SrF2(111) grown on hexagonal CdS(0001)A, coincidence cell 2 by r2SCAN+rVV10 -> W_sep 0.696 J/m², minimum atom–atom distance between film and substrate 2.33 Å, interface dipole (ID) -0.428 eV
NaCl(110) grown on Bi2O2Se(103) by r2SCAN+rVV10 -> W_sep 0.470 J/m², minimum atom–atom distance between film and substrate 2.28 Å, interface dipole (ID) -0.603 eV
P-31c Ti6O(0001) on Fm-3m Li3Sb(110), fit 2 by r2SCAN+rVV10 (remark: this method failed a lab check: work of separation) -> W_sep 1.93 J/m²
PbSe(100) grown on MgTe(10-10), coincidence cell 2 by r2SCAN+rVV10 -> W_sep 0.394 J/m², minimum atom–atom distance between film and substrate 2.67 Å, interface dipole (ID) -1.03 eV